Within PBEsol, Al3Co4Fe(110) (space group P4/mmm) (10.0 Å thick film) is found to have a surface energy of 2.44 J/m2.
Within r2SCAN+D3(BJ)-ATM, Sc3Si2Zn4(10-10) (space group P-62m) (22.2 Å thick film) is found to have a surface energy of 1.80 J/m2.
Rh8Sb2Zr(001) (space group Immm) (12.1 Å thick film) was studied in r2SCAN+SOC (remark: doubtful: it includes the strain energy of another functional's geometry), where its surface energy equals 1.78 J/m2.
Within SevenNet-l3i5 (machine-learned potential), the (11-20) surface of IrCo4Ag3 (space group P3m1) (6.7 Å film) is found to have a surface energy of 1.58 J/m2.
ordered InP0.4As0.6(100) (space group I-4m2) (6.4 Å thick film) was studied in PBEsol, where its surface energy equals 0.64 J/m2.
The (100) surface of B5As3Sb2 (space group C2) (15.7 Å film) was studied in LDA (remark: doubtful: it includes the strain energy of another functional's geometry), where its surface energy equals 1.82 J/m2.
Within WC, AlAuNiZr(10-10) (space group P-3m1) (11.0 Å thick film) (remark: doubtful: it includes the strain energy of another functional's geometry) is found to have a surface energy of 2.37 J/m2.
Within SevenNet-0 (machine-learned potential), FOPu(100) (space group P4/nmm) (5.9 Å thick film) is found to have a surface energy of 0.74 J/m2.